According to SevenNet-l3i5 (machine-learned potential), LaPtAuIn in R3m (remark: without LO-TO splitting) has a top zone-centre optical mode of 140 cm⁻¹.
According to DFT-PBEsol, Mo2NbSe8V in Pmm2, #25 has a magnetic moment of 0.0 Bohr magnetons per atom.
At the DFT (LDA) level, TeZn (+2.25% [001]/[110] shear strain) (remark: doubtful) shows a static dielectric constant κ of 11. Experimentally, unstrained TeZn (zincblende, F-43m) has a static permittivity of 10.4.
At the r2SCAN+rVV10 level, LaNiSr2 in P4mm, #99 (keeping the Ca2LaNi lattice) shows an electronic density of states near the Fermi level (within about 0.2 eV) of 0.854 states/eV per atom and an avg. Fermi velocity v_F of 2.698 10⁵ m/s.
According to DFT-PBEsol, Cu2F2SSeSr2 in P4mm, #99 (remark: doubtful) has an orientationally averaged effective hole mass (harmonic average) of 0.707 m₀.
According to MS1, Fe3PtNi2 in Cmmm (remark: doubtful: it includes the strain energy of another functional's geometry) has an enthalpy of formation of -0.2 eV atom⁻¹.
At the PBE0 level, anatase HfO2 shows a computed bandgap energy of 6.8 eV. As measured, HfO2 (phase not stated) has a band gap of 6.0 eV.
At the r2SCAN+D3(BJ) level, S3SeVZr in Cm, #8 (remark: without LO-TO splitting) shows a top zone-centre optical mode of 352 cm⁻¹.
According to DFT-PBEsol, Fe6In5Pb in Immm, #71 has a magnetic moment of 0.9 Bohr magnetons per atom.
According to PBEsol+D3(BJ)-ATM, Cd4SSe2Te in P-4m2 has a B_0 of 56 GPa.
At the DFT-r2SCAN level, RhV in Pm-3m, #221 (keeping the VCo lattice) (remark: without LO-TO splitting) shows a top zone-centre optical mode of 260 cm⁻¹.
According to DFT-PBEsol, HKSe in R3m, #160 has a lowest ω_opt(Γ) (< 0 if imaginary) of 90.24 cm⁻¹, an ε_∞ (isotropic average) of 3.365 and a static refractive index n(0) averaged over directions of 1.834.